Simulation summary

[r²SCAN] amorphous-phase InGaZnO4, O atom (bonded to 2 Ga and 1 Zn; 3.54 Å from the defect) at an O vacancy (charge 0; the missing O was bonded to 1 In and 3 Zn; nearest metals Zn at 1.6 Å, Zn at 1.8 Å, In at 1.9 Å, Zn at 2.5 Å and Ga at 3.3 Å) (remark: not checked against measurements; a learned potential made the glass; with the core hole its sign may differ): initial-state O 1s core-level shift (CLS) from the mean O binding energy in the defect-free film = 0.05 eV, ΔE_B(O 1s, initial state) with respect to the same site in the defect-free cell = -0.03 eV